Mn3Ga (#194) by PBEsol (remark: not the ground state) => unit cell dimension a 5.064 Å, c-axis lattice parameter 4.089 Å, calculated density 8.578 g cm⁻³, average distance from each atom to its closest neighbor 2.447 Å, shortest Mn nearest-neighbour distance 2.419 Å, maximum first-shell Mn–neighbour separation r_max 2.645 Å [lab value: Mn3Ga (D0_19, P63/mmc): a = 5.31, c = 4.358 Å (sputtered film on Ru (0001)); Mn3Ga (tetragonal, I4/mmm): density = 7184 kg/m³ (300 K, from X-ray cell)]
La4CuO7 (#12), P = 10 GPa by r²SCAN => unit cell dimension a 13.15 Å, lattice parameter b 3.981 Å, c-axis lattice parameter 8.916 Å, calculated density 7.159 g cm⁻³, average distance from each atom to its closest neighbor 2.163 Å, shortest La nearest-neighbour distance 2.241 Å